With r²SCAN+rVV10, we obtain for the etch step (*N)2SiF2 + H(g) → (*N)SiF2• + *NH (H• breaking the Si-N back bond, from the N side; once the site has reacted with 1 HF; the site also has a dative bond to *NH2) on β-Si$_{3}$N$_{4}$(0001) terminated with 6.0 NH$_{2}$/nm² and 6.0 NH/nm² (1.50 nm^2 surface supercell) (remark: not checked against measurements; its electronic state is in doubt) a reaction energy (from the separated reactants to the product) of -0.08 eV. With r²SCAN, we obtain for the Σ29 (520)[001] symmetric tilt grain boundary in bcc W (remark: this method missed its lab check) a grain boundary energy of 2.830 J/m² and an excess volume per area of 0.36 Å. With HSE06 ΔSCF on r²SCAN+rVV10 geometries, we obtain for a C atom (in C6H17HfN2O; bonded to 2 H, N and C; one of 2 alike) of the adsorbed product of the step O-Hf(NEtMe)3* + H2O → O-Hf(NEtMe)2(OH)* + HNEtMe (earlier: Hf(NEtMe)4 binds at O-H and loses NEtMe as HNEtMe) on hydroxylated monoclinic HfO$_{2}$(-111) surface (2.3 terminal OH/nm², 2.3 bridging OH/nm²) (0.76 nm⁻² coverage) (remark: not checked against measurements; the product may have lower forms) a core-level C 1s binding-energy shift (relative to C bonded to 2 H, N and C in gaseous Hf(NEtMe)4) of -0.06 eV. Calculations on wurtzite AlN with Lu on 16.7% of the cation sites ((0001) film at +1% biaxial strain, one quasi-random Al40Lu8N48 cell) with r²SCAN (remark: the same calculation in r2SCAN+rVV10 missed its lab check) yield an optical permittivity perpendicular to c of 4.63 and an optical permittivity along c of 4.80. Calculations on a C atom (in C2H6NSi; bonded to 3 H and N; one of 2 alike) of reacted SiH3(NMe2) (split into C2H6NSi (on Rh) and 3 × H (on Rh)) on clean Rh(111) surface (1.01 nm⁻² coverage) with PBEsol ΔSCF on r²SCAN+rVV10 geometries (remark: not checked against measurements; other products may be lower; the hole is probably overscreened in this small cell; a charge-transfer final state, so the main line may lie higher) yield a core-level C 1s binding-energy shift (relative to C bonded to 3 H and N in gaseous SiH3(NMe2), after adding the adsorbate-free surface's work function) of -0.51 eV. Calculations on the reaction CH3C(O)CC(CH3)O* → CH3C(O)CC(CH2)O* + H* on Ir(211) with optB88-vdW//rev-vdW-DF2 (remark: not checked against measurements) yield a reaction energy (each species adsorbed separately) of 0.01 eV. With r²SCAN, we obtain for a Ga atom (bonded to 4 O; 3.31 Å from the defect) at an O vacancy (charge 0; the missing O was bonded to 2 In, 1 Ga and 1 Zn; nearest metals Ga at 1.5 Å, Zn at 2.2 Å, In at 2.3 Å, In at 2.8 Å and Ga at 3.3 Å) in amorphous InGaZnO4 (cooled at 270 K/ps) (remark: not checked against measurements; a learned potential made the glass; with the core hole its sign may differ) an initial-state Ga 1s binding-energy shift (relative to its element's mean in the defect-free film) of 0.00 eV and an initial-state Ga 1s binding-energy shift (relative to the same atom without the defect) of -0.02 eV. Calculations on Ruddlesden-Popper Sr$_{3}$Ti$_{2}$O$_{7}$ with 1 Al and 1 Nb substituting for Ti per 2 formula units (lowest arrangement found, stress-free, space group Amm2, the ideal Ruddlesden-Popper cell's axes a ≤ b) with GGA-PBEsol (remark: not checked against measurements) yield a lattice constant a of 3.877 Å, a lattice constant b of 3.877 Å, a lattice constant c of 20.293 Å, a volume per formula unit of 152.54 Å³ and a mean bond angle at the anions that join octahedra of 178.5 degrees. Calculations on HF-assisted hydrolysis of the Si–H bond of the silicon cluster model SiH(SiH$_{3}$)$_{2}$-H in aqueous solution (3 extra explicit H2O, [etchant] = 1 M, associative pathway) with PBE0-D3(BJ)/SMD//B3LYP-D4 (remark: this method missed its lab check; the change with temperature is unreliable) yield a log10 of the Eyring rate per bond in s⁻¹ (80 °C, 1 mol/L of etchant) of -7.6. Calculations on the Cr(CO)$_{3}$⁺ + CO + 2e⁻ channel in electron ionization of gas-phase Cr(CO)$_{4}$ with ωB97M-V//ωB97X-D3(BJ) (remark: far from the other functionals) yield a thermochemical threshold energy at 0 K of 6.97 eV. With transition-state theory with Eckart tunneling on r²SCAN-D4//ωB97X-D3(BJ), we obtain for the gas-phase abstraction Mo((CH3)3CN)2(N(CH3)2)2 + H → Mo(CH3C(CH2)(CH3)N)((CH3)3CN)(N(CH3)2)2 + H2 (remark: not checked against measurements) a log10 of the rate constant in cm³ molecule⁻¹ s⁻¹ (100 °C, high-pressure limit) of -11.9, a log10 of the rate constant in cm³ molecule⁻¹ s⁻¹ (200 °C, high-pressure limit) of -11.6, a log10 of the rate constant in cm³ molecule⁻¹ s⁻¹ (300 °C, high-pressure limit) of -11.3 and a log10 of the rate constant in cm³ molecule⁻¹ s⁻¹ (400 °C, high-pressure limit) of -11.2. With HSE06 on r²SCAN+rVV10 geometries, we obtain for calcium-doped HfO$_{2}$, monoclinic P21/c polymorph, 6.25% cation-site substitution, 3.12% of O sites vacant as compensation (zero pressure, one Hf$_{30}$Ca$_{2}$O$_{62}$ SQS) (remark: not checked against measurements) a calculated band gap (counting any defect levels) of 5.1 eV. Calculations on a single Rh adatom at a B step (with a triangular microfacet) of Ru(0001) with GGA-PBEsol (remark: the same calculation in r2SCAN+rVV10 missed its lab check on metal adatoms) yield an adsorption energy at the step's foot, from the free atom (negative if bound) of -6.466 eV. Calculations on the electron-impact fragmentation of TeCl$_{3}$ gas into the cation TeCl$_{2}$⁺ and the atomic anion Cl⁻ with B2GP-PLYP-D3(BJ)//ωB97X-D3(BJ) (remark: not checked against measurements) yield a thermochemical threshold energy at 0 K of 6.82 eV. Calculations on gaseous SiF with ωB97M-V//PBE0-D3(BJ) yield a ground-state spin multiplicity of 2. Calculations on a random atom in amorphous In-Ga mixed oxide with a molar In-to-Ga ratio of 1:1 (defects: none) with r²SCAN ΔSCF (remark: not checked against measurements; a learned potential made the glass) yield a core-level In 3d binding-energy shift (relative to its element's mean in the defect-free film, mean over 8 sites) of -0.08 eV, a core-level In 3d binding-energy shift (relative to its element's mean in the defect-free film, lowest of 8 sites) of -0.44 eV, a core-level In 3d binding-energy shift (relative to its element's mean in the defect-free film, highest of 8 sites) of 0.51 eV, a scatter (1σ) of the core-level In 3d binding-energy shift (over 8 sites) of 0.29 eV, a core-level In 3d binding-energy shift (relative to its element's mean in the defect-free film, mean over the 3 sites where it's bonded to 5 O) of -0.03 eV and a core-level In 3d binding-energy shift (relative to its element's mean in the defect-free film, mean over the 4 sites where it's bonded to 6 O) of -0.02 eV. Calculations on HfO$_{2}$ (polar orthorhombic, No. 29) doped with Ga and Ta on 12.5% and 12.5% of the cation sites respectively (zero pressure, one Hf$_{24}$Ga$_{4}$Ta$_{4}$O$_{64}$ SQS) with r²SCAN+rVV10 yield a mean Born effective charge of Ga of 3.59 e, a mean Born effective charge of Hf of 5.22 e, a mean Born effective charge of Ta of 6.15 e and a mean Born effective charge of O of -2.57 e. With transition-state theory on optB88-vdW//r²SCAN+rVV10, we obtain for the reaction O-H* + HfCl4 → O-HfCl3* + HCl at a full inhibitor layer of methanesulfonic acid (bound by MeSO3H + OH* → CH3SO3* + H2O; 3.4 per nm²) on a-SiO$_{2}$ slab with 4.1 surface OH per nm² (1.45 nm² surface unit cell, gas-phase pressure of 10 Pa) (remark: not checked against measurements; one patch of a glass that a learned potential made; the slab has a lower form; with estimated vibrations) a log10 of the rate constant of the reaction from the adsorbed state in s⁻¹ (250 °C) of -1.4. With ωB97M-V without VV10//ωB97X-D3(BJ), we obtain for gaseous CuCp(NMe3) (name: (cyclopentadienyl)(trimethylamine)copper) a dipole moment of 5.93 D. With r²SCAN on r²SCAN+rVV10 geometries, we obtain for a C atom (in CH3In; bonded to 3 H and In) of reacted InMe3 (split into CH3In (on Cu) and 2 × CH3 (on Cu)) on clean Cu(111) surface (1.14 nm⁻² coverage) (remark: other products may be lower; the hole is probably overscreened in this small cell; a charge-transfer final state, so the main line may lie higher) a Bader charge of C (with the core hole, counting its charge) of -1.19 e and an adsorbate's gain of Bader electrons with the core hole (which overstates the charge transfer) of 0.93. Calculations on the gas-phase dissociative ionization e⁻ + ReO(OMe) → Re(OMe) + O⁺ + 2 e⁻ with B2GP-PLYP-D3(BJ)//ωB97X-D3(BJ) (remark: not checked against measurements) yield a thermochemical threshold energy at 0 K of 20.89 eV. With HSE06 on r²SCAN geometries, we obtain for an O atom (neighbours Ga at 1.86 Å (which has 4 O), Ga at 1.88 Å (3 O), Zn at 2.12 Å (4 O), Ga at 2.19 Å (5 O); 3.27 Å from the defect) at an O vacancy (charge +1; the missing O was bonded to 1 In and 3 Ga; nearest metals Ga at 1.8 Å, Ga at 2.1 Å, Ga at 2.5 Å, In at 2.5 Å and Ga at 3.2 Å) in amorphous In-Ga-Zn-O (In:Ga:Zn = 1:4:1) (remark: a learned potential made the glass; this form is never the stable one in HSE06) a net s spin on the atom (in its PAW sphere) of 0.004 electrons and a net p spin on the atom (in its PAW sphere) of 0.041 electrons. Calculations on wurtzite Zn0.67Mg0.33O with Sn on 2.08% of the cation sites and compensating vacancies on 2.08% of the cation sites (stress-free, one quasi-random Zn30Mg16SnO48 cell) with HSE (remark: the same calculation in r2SCAN+rVV10 missed its lab check) yield an optical permittivity perpendicular to c of 3.32 and an optical permittivity along c of 3.40. With LAK, we obtain for interstitial H in a stack of amorphous Al2O3 between TiN(001) electrodes (1.1 Å from the electrode's outer plane at interface 1, 8.6×10¹³ per cm²) (remark: one site in one model; not checked against measurements) a formation energy at the electrode's Fermi level (against H2 molecules) of 1.03 eV. With r²SCAN, we obtain for zinc-blende ZnSe (F-43m) an on-site force constant of Zn (in any direction) of 6.2 eV/Å². Calculations on NaCu4Sb2 (R-3m) (r2SCAN structure) with HSE yield a product ρλ of resistivity and mean free path (constant mean free path, along a) of 14.7 ×10⁻¹⁶ Ω m², a product ρλ of resistivity and mean free path (constant mean free path, along c) of 1210 ×10⁻¹⁶ Ω m² and a product ρλ of resistivity and mean free path (constant mean free path, from the conductivity's mean over directions) of 21.9 ×10⁻¹⁶ Ω m². With a collision-limit estimate on ωB97M(2)//PBE0-D3(BJ) with Lindemann falloff, we obtain for the gas-phase reaction AlClF2 → AlF2 + Cl (remark: not checked against measurements) a log10 of an upper bound on the rate constant in s⁻¹ (300 °C, in 100 Pa of N2) of -29.8. With ωB97M-V without VV10//ωB97X-D3(BJ), we obtain for gaseous SnMe(CF3) (name: methyl(trifluoromethyl)tin) a dipole moment of 3.19 D. With rev-vdW-DF2//r²SCAN+rVV10, we obtain for the removal of one surface atom as SiCl4(g) on clean p(2×2)-reconstructed Si(100) surface with asymmetric (buckled) dimers after uptake of 6.8 HCl/nm² (1.18 nm^2 surface supercell) (remark: not checked against measurements; a rebuilt layer, which a real surface needn't reach; an upper bound) a removal energy (at the easiest site found, with any ligands taken from the surface) of 2.78 eV. With rev-vdW-DF2, we obtain for Me2AlCl on bare Re(0001) (molecularly adsorbed at 0.95 per nm²) (remark: the same calculation in r2SCAN+rVV10 missed its lab check; at best metastable, as a reacted form is lower in r2SCAN+rVV10) an adsorption energy (against half a free [AlMe2Cl]2 molecule) of -1.26 eV. With HSE, we obtain for Au on Mo's site in 2H-MoS2 (P63/mmc) (with the pure elements as reservoirs) (remark: a lower state may be missing; a hybrid suits this metal reservoir poorly; not checked against measurements) a formation energy with Fermi level at valence band top (charge -2) of 9.37 eV. With ωB97M-V//r²SCAN+rVV10, we obtain for (1,3-cyclohexadiene)(p-cymene)ruthenium adsorbed on a-Al$_{2}$O$_{3}$ slab with 7.2 surface OH per nm² (simulation cell cross-section 1.11 nm²) (remark: not checked against measurements; includes a surface proton's move; one patch of a glass that a learned potential made; the slab has a lower form) a molecular adsorption energy (negative if bound) of -1.41 eV.